formula	symmetry	case	theory	remark	result
RhAl	Pm-3m, cubic	substitutional W impurity at the Rh site	LAK + defect scattering theory	not checked against measurements	residual resistivity per atomic percent in the dilute limit 18.4 μΩ cm per at.%
a free-standing (010) film of 6 cation layers cut from polar orthorhombic (Pca21) ZrO2	-	polar axis c, with 1 × (O replaced by 2 F) on each face per 27 Å² cell	HSE06 on r2SCAN+rVV10 geometries	not checked against measurements	E_surf (mean of both faces, relative to the crystal and free HF and H2O at 0 K) 0.29 J/m^2; E_rel w.r.t. bulk monoclinic P21/c, HF(g) and H2O(g) at 0 K 144.6 meV per cation; energy of the parent bulk crystal relative to the bulk monoclinic (P21/c) phase 62.7 meV per cation; ΔE per O → 2 F exchange vs. the bare slab (HF in, H2O out, negative if favorable) -2.429 eV; absolute value of the vacuum-level discontinuity across the film 0.00 eV; shift in bulk-based ionization potential from the bare-slab value (averaged over both surfaces) 1.29 eV
amorphous InGaO_x (In/Ga = 1/1)	-	O atom (of a hydroxyl; neighbours Ga at 2.04 Å (which has 5 O), In at 2.09 Å (6 O); H at 0.982 Å; 0.98 Å from the defect) at interstitial H (charge +1; as a hydroxyl; nearest metals In at 2.7 Å, Ga at 2.7 Å, In at 2.7 Å, Ga at 2.8 Å and In at 2.9 Å)	LAK ΔSCF on r2SCAN geometries	a learned potential made the glass; includes a lasting rearrangement of the glass; without the cell's charged background, about 0.2 eV higher per unit of positive charge	ΔBE(O 1s) relative to the O mean in the defect-free film 0.66 eV
underdense amorphous InGaZnO4 of density 5.24 g/cm³	-	In atom (bonded to 5 O at 2.05 to 2.23 Å), melt-quench model no. 1, without defects	r2SCAN meta-GGA	such values missed their lab check, which had only other elements; a learned potential made the glass	nuclear quadrupole interaction constant C_Q(¹¹⁵In) 204 MHz; η_Q 0.75
bare anatase TiO2(101)	-	ordered monolayer of the sulfonic acid C8H18O3S (R-SO3H → RSO3* + H*, R = octyl, H* on a surface anion), 3.45 molecules per nm², 2 per cell	BEEF-vdW on rev-vdW-DF2 geometries	not checked against measurements	per-molecule reaction energy ΔE_r (from the uncoated surface and gaseous reactant, ΔE_r < 0 favorable) -1.90 eV
CHOH(ads) → COH(ads) + H(ads) on Si-terminated Mo5Si3(110)	-	-	rev-vdW-DF2	not checked against measurements	reaction energy at infinite separation of the adsorbed species -0.55 eV
gas-phase ion-pair formation e⁻ + AlCl(OMe) → Al(OMe)⁺ + Cl⁻ + e⁻	-	-	r2SCAN-D4//ωB97X-D3(BJ)	not checked against measurements	thermochemical threshold at 0 K 8.20 eV
gas-phase DEA reaction MoOFCl + e⁻ → MoOF⁻ + Cl	-	-	ωB97M-V//ωB97X-D3(BJ)	not checked against measurements	thermochemical threshold at 0 K 2.99 eV
amorphous Si3N4 with 4.3 NH2 and 4.3 NH per 100 Å² of surface	-	HfCl4 adsorbed on a full inhibitor layer of 2,2,6,6-tetramethyl-3,5-heptanedione (enol) (bound by Hthd + NH2* → C11H19O2* + NH3; 1.7 per nm²), less one molecule per cell,, A = 1.16 nm², P = 10 Pa	transition-state theory on r2SCAN+rVV10	not checked against measurements; one patch of a glass that a learned potential made; the reference layer relaxed to a lower form; the slab has a lower form; with estimated vibrations	log10 of the equilibrium fractional coverage by the intact molecule at 250 °C, ignoring reactions 0.0
clean Si(100)-p(2×2) asymmetric-dimer surface after addition of 13.5 F/nm²	-	one impact of a neutral 25 eV Ar atom, incident along the normal, aimed at a point 0.1 Å from the highest Si atom, on a line that passes 1.30 Å from F 0.8 Å above the top and 1.50 Å from F 0.6 Å above the top, slab at 0 K	r2SCAN meta-GGA	not checked against measurements; one trajectory, not a mean	E(relaxed slab) + E(departed species at rest) − E(initial slab) − E(free projectile) 2.04 eV
gaseous HfCl(NMe2)2	-	name: chlorobis(dimethylamido)hafnium	ωB97X-D3(BJ)	-	Hirshfeld atomic charge of Hf 0.52 e; Hirshfeld atomic charge of Cl -0.27 e; charge per NMe2 ligand (Hirshfeld) -0.13 e; spin population (Hirshfeld) of the hafnium atom 0.94; spin population (Hirshfeld) of the chlorine atom 0.02; spin population on each dimethylamido group from Hirshfeld partitioning 0.02
MoCl5 adsorbed on Mo(110) already carrying 5.3 H adatoms per square nanometre	-	periodic surface cell of 1.12 square nanometres	r2SCAN+rVV10//rev-vdW-DF2	the same calculation in rev-vdW-DF2 missed its lab check on clean surfaces; it may split as it lands	adsorption energy (negative values indicate binding) -6.93 eV
removal of NH2 from gaseous BH2(NH2) to leave BH2	-	-	ωB97M-V//ωB97X-D3(BJ)	not checked against measurements	ΔE_diss(0 K) 6.11 eV
O_i in a-In-Ga-O (In:Ga = 1:5)	-	at a site where it rests at charge 0 as a peroxide ion, with O bonded to Ga at 1.94 Å, Ga at 1.95 Å, and O bonded to Ga at 1.94 Å	DD-PBE0	a learned potential made the glass; not checked against measurements, and a related check on crystals missed; a single hole may be bound too weakly; one site in one model; includes a lasting rearrangement of the glass	(-/2-) defect level below the bottom of the conduction band 2.23 eV; (-/2-) defect level above the top of the valence band 1.75 eV
BMe3 adsorbed on bare C54-TiSi2(001)	-	adsorbed without dissociation, 0.64/nm²	optB88-vdW	the thin slab distorts; the surface is metastable, as it has a lower form; a bond of the surface opens	shortest C-Ti bond length between adsorbate and surface 2.51 angstrom
rearranged bare β-Ga2O3(010) after HF adsorption to a coverage of 5.1 nm⁻²	-	in-plane supercell area: 1.37 nm2	r2SCAN+rVV10	a rebuilt layer, which a real surface needn't reach; from a provisional projection	mean ICOHP of the intact O–Ga back bonds before modification, for surface O bonded to 1 H of the added atoms -5.88 eV; avg. ICOHP (O–Ga back bonds, intact), after modification, surface O bound to 1 added H -5.37 eV
(11-20) 180° domain wall in wurtzite Al0.333Ga0.667N	-	armchair IDB, one randomly generated alloy supercell, N = 240 sites	r2SCAN+rVV10	-	mean Al bond length inside a domain 1.892 angstrom; mean Ga bond length inside a domain 1.943 angstrom; d_mean(Al) at the domain wall 1.885 angstrom; d_mean(Ga) at the domain wall 1.937 angstrom
Si0.5Ge0.5(100), with OH on each dimer's Si and H on its Ge, on alternate sides of the row	-	reaction Ge-H* + SiMe3(NMe2) → Ge-SiMe3* + HNMe2 (SiMe3(NMe2) = (dimethylamino)trimethylsilane), 1.22 nm² cell	r2SCAN+rVV10	one random arrangement of the alloy	bond distance of the new Si-Ge bond in the final state 2.41 angstrom
3C-SiC	-	vacancy–O complex (v_Si–O_C), 3C polytype, charge 0, spin 1, about C3v symmetry, nucleus: Si with 4 C at 1.83 to 1.91 Å, 1.83 Å from the atom with the most spin, mean of 3 alike	r2SCAN on HSE06 geometries	-	Voronoi spin population of the atom 0.001 electrons
zinc blende InP	F-43m, cubic	substitutional Cd impurity at the In site, -1 charge state, 1 × 10²⁰ defects per cm³, excluding phonon scattering by free carriers	PBEsol (partly with r2SCAN force constants) + T-matrix and Boltzmann transport	the same calculation in r2SCAN missed its lab check on dopants that give free carriers; the defect's scattering is probably a little low	lattice thermal conductivity at 300 K with defect scattering from force-constant changes only 37.2 W/(m·K)
(2×1)-reconstructed Ge(100) surface with each dimer capped by one OH and one H and all OH on the same side of the row	-	band of the antisymmetric C-H stretch of CH3 bonded to N (the 3rd highest in wavenumber of 3 such; 4 modes per cell) at the reacting site after the step O-H* + Hf(NEtMe)4 → O-Hf(NEtMe)3* + HNEtMe, slab model with a cell area of 1.3 nm²	r2SCAN+rVV10	the product may have lower forms	harmonic wavenumber of the lowest mode in the band 2973 1/cm; max. harmonic freq. in the band 2997 1/cm; harmonic IR band position for out-of-plane polarization 2984 1/cm; ω_harm (E ∥ surface) 2990 1/cm
w-Al0.75Sc0.25N:Ga with Ga at 8.33% of cation sites	-	(0001) epitaxial film, +1% biaxial strain, alloy modeled by one Al32Sc12Ga4N48 SQS, polarization reversal of 48 formula units along the lowest path found without constraints	r2SCAN+rVV10	-	transition-state cell volume normalised by the number of cation sites 22.93 Å^3; c/a ratio at the transition state 1.535; calculated band-gap energy (at the transition state) 3.13 eV
α-cristobalite SiO2(101) with 4.9 single silanols per nm²	-	Hf atom (in C8H13HfO; bonded to O and 6 C, and to O of the surface) of the adsorbed product of the step O-H* + Hf(MeCp)2Me(OMe) → O-Hf(MeCp)Me(OMe)* + MeCpH, coverage 0.61 per nm²	HSE06 ΔSCF on r2SCAN+rVV10 geometries	its lab check passed, but had no case like this; its calibration, in a metal, may not carry over; the product may have lower forms; less sure for a transition metal in a compound	Hf 4f7/2 core ionization energy (relative to the vacuum level of the surface with no adsorbate, calibrated using one experimental peak) 21.47 eV
NiSi	Pnma, orthorhombic	vacancy-mediated Al diffusion, Si sublattice, paired with V_Si, lattice parameters b < a < c, rich limits at the elemental references or the onset of spontaneous vacancy formation, other compounds not considered	RPBE on r2SCAN geometries	the same calculation in r2SCAN missed its lab check; an upper bound; diffusion in real samples may be far faster	Ni-rich activation energy for diffusion via equilibrium vacancies 1.95 eV; Si-rich activation energy for diffusion via equilibrium vacancies 2.88 eV
CuInP2S6-type monolayer of CuInP2Se6	-	in a form with no polar shift, on its own relaxed lattice	DFT (PBEsol)	not checked against measurements	energy difference from the polar phase 55.27 meV per 10-atom cell
gaseous SiH2(NHtBu)	-	name: (tert-butylamido)dihydridosilicon	ωB97M-V//ωB97X-D3(BJ)	-	Si 3p character of the excess-electron orbital in the relaxed anion 70 %; Si 3s character of the excess-electron orbital in the relaxed anion 19 %; H 1s character of the excess-electron orbital in the relaxed anion 7 %; root-mean-square (RMS) radius of the orbital occupied by the extra electron in the geometry-optimized anion 1.8 angstrom
amorphous In-Ga-Zn oxide (In:Ga:Zn = 4:2:3)	-	O atom (bonded to 1 In and 3 Zn; 3.93 Å from the defect) at interstitial H (charge -1; as a hydroxyl; nearest metals Ga at 2.2 Å, Zn at 2.2 Å, Ga at 2.5 Å, Zn at 2.6 Å and In at 3.1 Å)	r2SCAN meta-GGA	not checked against measurements; a learned potential made the glass; metals trap two of the electrons, and in HSE06 such forms are almost never as stable as charge +1; includes a lasting rearrangement of the glass; without the cell's charged background, about 0.2 eV higher per unit of positive charge; with the core hole its sign may differ	initial-state O 1s binding energy relative to the average for oxygen in the defect-free film -0.34 eV; change in the atom's initial-state O 1s binding energy on introducing the defect -0.06 eV
nitrogen substituting for oxygen in amorphous In2O3	-	at the position of a host O atom formerly bound to In (2.09 Å), In (2.10 Å) and In (2.17 Å)	HSE06 (relaxed in HSE06)	a learned potential made the glass; not checked against measurements, and a related check on crystals missed; the RPA puts such levels lower in energy; one site in one model	(+/-) defect level below the bottom of the conduction band 0.40 eV
Ti2N	P42/mnm, tetragonal	interstitial Mo	r2SCAN meta-GGA	-	atomic magnetic moment of molybdenum 0.0 Bohr magnetons; V_rel 14.1 Å^3; nearest Mo–Ti separation 2.16 angstrom; nearest Mo–N separation 2.30 angstrom
w-AlN:Y with Y at 33.3% of cation sites	-	(0001) growth plane, 0% biaxial strain, disorder represented by a single quasi-random Al32Y16N48 supercell	r2SCAN meta-GGA	the same calculation in r2SCAN+rVV10 missed its lab check	k_t² 13.0 %
Lu2CoGa8	P4/mmm, tetragonal	r²SCAN geometry	r2SCAN + spin-orbit coupling + Boltzmann transport with a constant mean free path	the same calculation in r2SCAN missed its lab check; so anisotropic that a polycrystal's value can lie far from the mean	n_H(295 K) from the magnitude of the mean Hall coefficient 2.37 ×10²² cm⁻³; μ_Hall/ℓ (T = 295 K, MFP ℓ in nm) 1.87 cm2/V·s
a free-standing (-111) film of 5 cation layers cut from monoclinic (P21/c) Hf0.5Zr0.5O2	-	Hf and Zr in alternate planes, in-plane lattice relaxed, with areas as cut, bare	r2SCAN on r2SCAN+rVV10 geometries	not checked against measurements	E_surf (mean of both faces) 1.18 J/m^2; ΔE vs. bulk monoclinic (P21/c) 324.0 meV per cation; absolute value of the vacuum-level discontinuity across the film 0.02 eV